Simulation summary

Ca₄IrPt (001) surface [C2/c, no. 15], 5.2 Å film
functional: PBEsol
surface energy: 0.54 J/m²

ordered Sc₃In₀.₅Ga₀.₅ [P4/mmm, no. 123], silicon substituting for gallium (Si_Ga), 1 in 4
functional: r2SCAN
substitution energy: -0.14 eV

CsBeF₃ (100) surface [P2₁2₁2₁, no. 19], 7.2 Å film
functional: r2SCAN
surface energy: 0.27 J/m²

Nb₄WCr₃N₄ [P4mm, no. 99], neutral vacancy on the niobium sublattice (V_Nb) (site 2 of 4), 48-atom cell, from the pure elements
functional: r2SCAN-L
remark: doubtful: it includes the strain energy of another functional's geometry
formation energy: 3.16 eV

Y₄Zn₃Al [R3̄m, no. 166]
functional: HSE06
computed band gap: 0.00 eV

CdGa₅Al₅O₁₆ [Cm, no. 8], zinc substituting for gallium (Zn_Ga) (site 3 of 4), 1 in 5
functional: PBEsol
substitution energy: 2.86 eV

SnWMoSe₆ [Cm, no. 8]
functional: PET-OMat-S (machine-learned potential)
remark: doubtful: it includes the strain energy of another functional's geometry
formation energy: -0.32 eV per atom

KNaLi₄Ag₂I₈ [Cm, no. 8]
functional: PBEsol
density: 3.795 g/cm³
mean distance to the nearest neighbour: 2.802 Å
lattice constant a: 12.68 Å
lattice constant b: 9.551 Å
lattice constant c: 9.543 Å
β of the conventional cell: 90.40 °

As₂Te₃, chlorine substituting for tellurium (Cl_Te) (3-fold site) in a sheet, 16.7% Cl
functional: optPBE-vdW
remark: doubtful
work function: 5.11 eV

La₄Pd₃PtP₂As₂O₄ [Fmm2, no. 42]
functional: MACE-MPA-0 (machine-learned potential)
formation energy: -1.95 eV per atom

Mg4Ag5Bi [P4/mmm], (110) surface, 7.1 Å film
functional: PBEsol
work function: 4.06 eV

PtPd₂Cu [Cmcm, no. 63]
functional: EAM (force field)
lowest optical phonon at the zone centre (negative if imaginary): 76.06 cm⁻¹